{"formula": "thermal ALD of Mo on Mo(110) from MoF5, then CH3CH(CH3)OH", "case": "doses: 10 Pa for 2 s then 100 Pa for 10 s, with 5 s purges", "xc": "a mean-field microkinetic model on RPBE//rev-vdW-DF2 (worse than guessing on published processes)", "remark": "this model missed its lab check; etching; that may be false, as this functional puts deposition too far uphill; etching may be this functional's error", "net growth per cycle of molybdenum at a deposition temperature of 400 °C [atoms/nm²]": -0.50}
{"formula": "TaN(001)–amorphous Al2O3–TaN(001) junction with O added at an areal density of 4.8 nm⁻²", "case": "model's 12 O atoms bonded to two Al and one Ta in the amorphous Al2O3 in a stack", "xc": "PBEsol on r2SCAN geometries", "remark": "atoms' shifts narrowly missed their lab check; one small model of the interface; the stack has a lower, rebuilt form; the shift's zero is unsure by a few tenths of an eV", "mean initial-state ΔEB(O 1s) relative to the mean EB at 3–5.5 Å from the metal in amorphous Al2O3 [eV]": 0.10, "lowest O 1s binding energy shift without final-state screening, with zero at the mean line in amorphous Al2O3 at a distance of 3 to 5.5 Å from the metal [eV]": -0.23, "maximum O 1s initial-state CLS with respect to the average line position 3–5.5 Å from the metal in a-Al2O3 [eV]": 0.41}
{"formula": "bare Cu2O(111) surface", "case": "ordered monolayer of the phosphonic acid C12H11O3P (R-PO(OH)2 → RPO3H* + H*, R = biphenyl-4-yl, H* on a surface anion)", "xc": "r2SCAN+rVV10 on rev-vdW-DF2 geometries", "remark": "this kind of calculation missed its lab check; a non-stoichiometric surface may be more stable; at one density or more, not every molecule is bonded to the surface; at one density or more, protons moved, so the layer isn't quite the equation's product; at one density or more, includes a rearrangement of the surface", "most favorable packing density by energy per molecule (3.23 or 4.84) [molecules/nm²]": 3.23}
{"formula": "InP", "case": "vanadium dopant on an indium site, neutral charge state, spin magnetic moment 2 μB", "xc": "r2SCAN + T-matrix and Boltzmann transport", "remark": "this method missed its lab check; leaves out scattering by the defect's spin or reorientation", "defect concentration giving ΔκL/κL,0 = −10% at 300 K [per cm³]": 8.6e+18, "defect concentration giving ΔκL/κL,0 = −50% at 300 K [per cm³]": 1.2e+20}
{"formula": "bare Ru(0001)", "case": "(benzene)(1,3-cyclohexadiene)ruthenium adsorbed on a full inhibitor layer of (dimethylamino)trimethylsilane (bound by SiMe3(NMe2) → SiC5H14N* + ½ H2; 1.9 per nm²), 1.57 nm² cell", "xc": "transition-state theory on r2SCAN+rVV10", "remark": "not checked against measurements; with estimated vibrations", "Arrhenius parameter Ea of molecular desorption at 250 °C [eV]": 0.52, "log₁₀ of the Arrhenius prefactor for desorption of the intact molecule, in s⁻¹, at 250 °C": 17.9, "base-10 logarithm of the rate constant for desorption of the intact molecule in s⁻¹ at 150 °C": 11.7, "base-10 logarithm of the rate constant for desorption of the intact molecule in s⁻¹ at 250 °C": 12.9}
{"formula": "NiSi2", "case": "A step (close-packed, with a square microfacet) on the (111) surface, fluorite structure, unreconstructed, terrace ending in a whole Si-Ni-Si layer, one layer high, from the vicinal (223) surface with terraces 15.4 Å wide, third lowest-energy edge termination in PBEsol at midway chemical potentials, whose least coordinated atom is Ni with 4 neighbours, with 1 fewer Si atom per period than the crystal and its terraces would have", "xc": "DFT (PBEsol)", "remark": "rough, as it depends on the slab's thickness; such dipoles came out smaller than the few measured ones", "electric dipole moment of one repeat length of step (positive for work function change ΔΦ < 0) [D]": 0.056}
{"formula": "gaseous SiBr(OMe)3", "case": "name: bromotrimethoxysilane", "xc": "r2SCAN-D4//ωB97X-D3(BJ)", "remark": "not checked against measurements", "IE_v [eV]": 9.65, "adiabatic ionization energy (AIE) [eV]": 9.46}
{"formula": "gas-phase reaction TaCl5 + N2H4 → Ta(NH2NH)Cl4 + HCl", "xc": "PBE0-D3(BJ)//ωB97X-D3(BJ)", "remark": "the same calculation in ωB97M-V missed its lab check on activation energies", "298 K enthalpy of the transition structure for elementary step 2 of 2 on the singlet PES relative to infinitely separated reactants [kJ/mol]": -37.5}
{"formula": "aqueous conversion of [Ni(C8H4O4)(H2O)5] (octahedral, triplet, ligand bound by 1 carboxyl O) to [Ni(C8H4O4)(H2O)4] (octahedral, triplet, ligand bound by 2 carboxyl O)", "case": "balanced by liquid water; ligand, in any protonation state: phthalate", "xc": "r2SCAN-D4/SMD//B3LYP-D4 with no outer waters", "remark": "not checked against measurements", "Gibbs energy change under standard-state conditions at 25 °C [kJ/mol]": 8.1}
{"formula": "diamond cubic Si", "sg": "Fd-3m", "case": "Zn on Si's site, charge 0, spin 1, about C3v symmetry, nucleus: Zn with 4 Si at 2.34 to 2.45 Å, part of the defect and with the most spin", "xc": "HSE06 hybrid DFT", "remark": "the ground state is unsure; sensitive to the k-mesh; the isotropic part lacks core polarization", "⁶⁷Zn A-tensor principal value closest to zero [MHz]": -13.8, "⁶⁷Zn HFC tensor eigenvalue of intermediate magnitude [MHz]": -13.8, "largest-magnitude principal value of the ⁶⁷Zn hyperfine tensor [MHz]": -29.4}
{"formula": "reaction Ti(N(CH3)2)2(NH3)Cl2* → Ti(N(CH3)2)2Cl2* + NH3* on N/Ti-terminated TiN(100)", "xc": "rev-vdW-DF2", "remark": "this method missed its lab check", "intrinsic activation energy of the surface step, from the adsorbed reactant [eV]": 1.24}
{"formula": "short-circuited TaC(111)/Al0.67Sc0.33N(0001)/TaC(111) capacitor with a wurtzite film and C-terminated electrodes", "case": "single-domain film of 8 cation layers, zigzag-chain ordering of the minority cation, abrupt interfaces, rocksalt TaC coherently strained to the film", "xc": "TASK on r2SCAN+rVV10 geometries", "remark": "not checked against measurements", "electric field across the film thickness (negative when opposing the polarisation) [MV/cm]": 2.7}